Within r²SCAN, Ir (Fm-3m) (sheared along [110] on (001), cell otherwise free to relax) (remark: this method missed its lab check; in r2SCAN an instability sets in before the peak) is found to have an ideal shear strength τ_max (first peak of true stress vs. strain) of 33.0 GPa and a normalized ideal shear strength τ_max/G of 0.119.
An ordered alloy with Sn on 1 of 8 Si sites in Si (Fd-3m) (cell formula Si7Sn, SG P-43m, charge 0, shear plane (111), shear direction [11-2], other σij = 0) was studied in GGA-PBEsol (remark: not checked against measurements; earlier instabilities weren't tested), where its ideal shear strength τ_max (first peak of true stress vs. strain) equals 5.34 GPa, its engineering shear strain at peak shear stress equals 26.4 % and its ideal shear strength change (τ_alloy − τ_host)/τ_host equals -20.3 %.
An ordered alloy with C on 1 of 8 Al sites in AlN (P63mc) (B4 parent lattice, cell formula Al7CN8, cell symmetry P3m1, total charge 0, shear plane (10-10), shear direction [-12-10], all other stresses zero) was studied in r²SCAN (remark: not checked against measurements; run without spin, though a magnetic state lies lower at the highest stress; earlier instabilities weren't tested), where its ideal shear strength τ_max (first peak of true stress vs. strain) equals 18.9 GPa, its engineering shear strain at peak shear stress equals 21 % and its ideal shear strength change (τ_alloy − τ_host)/τ_host equals -5.2 %.
MoSi2 (I4/mmm) (C11b structure, in shear on (010) along [100], other stresses relaxed) was studied in RPBE (remark: the same calculation in r2SCAN missed its lab check; in r2SCAN an instability sets in before the peak), where its ideal shear strength τ_max (first peak of true stress vs. strain) equals 31.7 GPa.
Within RPBE, InP (F-43m) (sheared along [001] on (110), cell otherwise free to relax) (remark: the same calculation in r2SCAN missed its lab check) is found to have an ideal shear strength τ_max (first peak of true stress vs. strain) of 9.81 GPa.
GaAs (F-43m) ((111)[11-2] shear with a fixed superimposed hydrostatic pressure of 4 GPa, other stresses relaxed to their hydrostatic values, stress and strain in excess of the hydrostatic preload) was studied in RPBE (remark: not checked against measurements), where its ideal shear strength τ_max (first peak of true stress vs. strain) equals 4.90 GPa and its engineering shear strain at peak shear stress equals 28 %.
Within RPBE, Rh (Fm-3m) (sheared along [001] on (110), cell otherwise free to relax) (remark: the same calculation in r2SCAN missed its lab check; in r2SCAN an instability sets in before the peak) is found to have an ideal shear strength τ_max (first peak of true stress vs. strain) of 29.1 GPa.
RuAl (Pm-3m) (sheared along [-1-11] on (112), cell otherwise free to relax) was studied in r²SCAN (remark: this method missed its lab check; in r2SCAN an instability sets in before the peak), where its ideal shear strength τ_max (first peak of true stress vs. strain) equals 18.0 GPa and its normalized ideal shear strength τ_max/G equals 0.175.
Within GGA-PBEsol, an ordered alloy with Mg on 1 of 16 Ge sites in Ge (Fd-3m) (cell formula Ge15Mg, SG F-43m, charge 0, shear plane (111), shear direction [11-2], other σij = 0) (remark: not checked against measurements; earlier instabilities weren't tested) is found to have an ideal shear strength τ_max (first peak of true stress vs. strain) of 3.28 GPa, an engineering shear strain at peak shear stress of 21 % and an ideal shear strength change (τ_alloy − τ_host)/τ_host of -30.8 %.
Within r²SCAN, Fe (Im-3m) (sheared along [1-11] on (110), cell otherwise free to relax) (remark: the same calculation in PBEsol missed its lab check; functionals differ widely for this metal) is found to have an ideal shear strength τ_max (first peak of true stress vs. strain) of 5.44 GPa.
Within HSE06 on r²SCAN geometries, an ordered alloy with Sc on 1 of 2 Ga sites in GaN (P63mc) (wurtzite, charge-neutral GaScN2 cell, space group P3m1, Sc occupying entire (0001) planes, (10-10)[-12-10] shear with all other stress components relaxed) (remark: not checked against measurements; earlier instabilities weren't tested) is found to have an ideal shear strength (estimated at the r2SCAN peak strain) of 8.64 GPa.
Within RPBE, SiC (F-43m) (sheared along [11-2] on (111), cell otherwise free to relax) (remark: the same calculation in r2SCAN missed its lab check; another distortion may set in much earlier) is found to have an ideal shear strength τ_max (first peak of true stress vs. strain) of 27.9 GPa.
Within RPBE, Mo (Im-3m) (sheared along [11-1] on (123), cell otherwise free to relax) (remark: the same calculation in r2SCAN missed its lab check) is found to have an ideal shear strength τ_max (first peak of true stress vs. strain) of 16.6 GPa.
Within RPBE, ZrB2 (P6/mmm) (AlB2 prototype, fully relaxed shear in the (0001)[2-1-10] slip system) (remark: the same calculation in r2SCAN missed its lab check; in r2SCAN an instability sets in before the peak) is found to have an ideal shear strength τ_max (first peak of true stress vs. strain) of 39.5 GPa.
Within r²SCAN, TaN (P-6m2) (isostructural with WC, [1-100] shear on (0001), isotropic pressure held at 8 GPa, remaining stresses relaxed, stress and strain in excess of their hydrostatic values) (remark: not checked against measurements) is found to have an ideal shear strength τ_max (first peak of true stress vs. strain) of 31.8 GPa and an engineering shear strain at peak shear stress of 16.4 %.
Within r²SCAN, CaF2 (Fm-3m) (fluorite, sheared on the (001) plane in the [100] direction, all other stresses relaxed to zero) (remark: this method missed its lab check; in r2SCAN an instability sets in before the peak) is found to have an ideal shear strength τ_max (first peak of true stress vs. strain) of 11.1 GPa and a normalized ideal shear strength τ_max/G of 0.315.
Al (Fm-3m) (sheared along [001] on (110), cell otherwise free to relax) was studied in GGA-PBEsol (remark: the same calculation in r2SCAN missed its lab check; in r2SCAN an instability sets in before the peak), where its ideal shear strength τ_max (first peak of true stress vs. strain) equals 8.57 GPa.
Within GGA-PBEsol, BaTiO3 (P4mm) (tetragonal perovskite structure, in shear on (010) along [001], other stresses relaxed) (remark: the same calculation in r2SCAN missed its lab check; in r2SCAN the structure is unstable, or nearly so, even before it's strained; earlier instabilities weren't tested) is found to have an ideal shear strength τ_max (first peak of true stress vs. strain) of 10.4 GPa.
Ga2O3 (C2/m) (β-Ga2O3 type, a > c > b, monoclinic angle 104°, pure shear stress on the (001) plane in the [010] direction) was studied in HSE06 on r²SCAN geometries (remark: the same calculation in r2SCAN missed its lab check), where its ideal shear strength (estimated at the r2SCAN peak strain) equals 3.16 GPa.
Within r²SCAN, Au (Fm-3m) (sheared along [1-10] on (110), cell otherwise free to relax) (remark: this method missed its lab check; so low a stress is rough, and there may be a later peak) is found to have an ideal shear strength τ_max (first peak of true stress vs. strain) of 0.77 GPa and a normalized ideal shear strength τ_max/G of 0.077.
Within GGA-PBEsol, Ni (Fm-3m) (in shear on (001) along [100], other stresses relaxed) (remark: this method missed its lab check) is found to have an ideal shear strength τ_max (first peak of true stress vs. strain) of 12.2 GPa and a normalized ideal shear strength τ_max/G of 0.081.
HfO2 (P21/c) (baddeleyite structure, axes a < b < c, β = 100°, in shear on (011) along [-100], other stresses relaxed) was studied in HSE06 on r²SCAN geometries (remark: the same calculation in r2SCAN missed its lab check; the functionals may not fail in the same way), where its ideal shear strength (estimated at the r2SCAN peak strain) equals 16.8 GPa.
Within RPBE, Ta (Im-3m) (in shear on (123) along [11-1], other stresses relaxed) (remark: the same calculation in r2SCAN missed its lab check; the structure may change to another form before the highest stress; the functionals may not fail in the same way) is found to have an ideal shear strength τ_max (first peak of true stress vs. strain) of 9.03 GPa.
ZnO (P63mc) (B4 structure, fully relaxed (pure) shear in the (10-10)[0001] system) was studied in HSE06 on r²SCAN geometries (remark: the same calculation in r2SCAN missed its lab check; in r2SCAN an instability sets in before the peak), where its ideal shear strength (estimated at the r2SCAN peak strain) equals 13.4 GPa.
TiSi2 (Fddd) (C54-type structure, setting with b < a < c, sheared along [01-1] on the (011) plane, remaining stresses relaxed to zero) was studied in RPBE (remark: the same calculation in r2SCAN missed its lab check; in r2SCAN an instability sets in before the peak), where its ideal shear strength τ_max (first peak of true stress vs. strain) equals 20.0 GPa.
Within r²SCAN, MgO (Fm-3m) (sheared along [1-10] on (110), cell otherwise free to relax) (remark: this method missed its lab check; in r2SCAN an instability sets in before the peak) is found to have an ideal shear strength τ_max (first peak of true stress vs. strain) of 16.0 GPa and a normalized ideal shear strength τ_max/G of 0.143.
TiN (Fm-3m) (sheared along [100] on (001), cell otherwise free to relax) was studied in RPBE (remark: the same calculation in r2SCAN missed its lab check), where its ideal shear strength τ_max (first peak of true stress vs. strain) equals 34.0 GPa.
Within GGA-PBEsol, C (Fd-3m) (relaxed shear on the (111) plane in the [11-2] direction at a fixed hydrostatic pressure of −2 GPa, stress and strain measured from equilibrium at that pressure) (remark: not checked against measurements) is found to have an ideal shear strength τ_max (first peak of true stress vs. strain) of 91.8 GPa and an engineering shear strain at peak shear stress of 31.5 %.
Within r²SCAN, CoSi2 (Fm-3m) (fluorite-type structure, under a constant hydrostatic pressure of 4 GPa, in shear on (001) along [110], other stresses relaxed, stress and strain counted from the hydrostatic state) (remark: not checked against measurements; the structure may change to another form before the highest stress; in r2SCAN an instability sets in before the peak) is found to have an ideal shear strength τ_max (first peak of true stress vs. strain) of 31.0 GPa and an engineering shear strain at peak shear stress of 38.5 %.
Al3Sc (Pm-3m) (L12 structure, in shear on (111) along [11-2], other stresses relaxed) was studied in GGA-PBEsol (remark: the same calculation in r2SCAN missed its lab check), where its ideal shear strength τ_max (first peak of true stress vs. strain) equals 6.72 GPa.
Nb (Im-3m) (sheared along [1-11] on (110), cell otherwise free to relax) was studied in GGA-PBEsol (remark: the same calculation in r2SCAN missed its lab check), where its ideal shear strength τ_max (first peak of true stress vs. strain) equals 7.72 GPa.
Within r²SCAN, WSi2 (I4/mmm) (C11b phase, sheared on the (110) plane in the [1-11] direction with the other stresses relaxed, hydrostatic pressure fixed at 4 GPa, stress and strain measured from the hydrostatically loaded state) (remark: not checked against measurements) is found to have an ideal shear strength τ_max (first peak of true stress vs. strain) of 32.3 GPa and an engineering shear strain at peak shear stress of 24.5 %.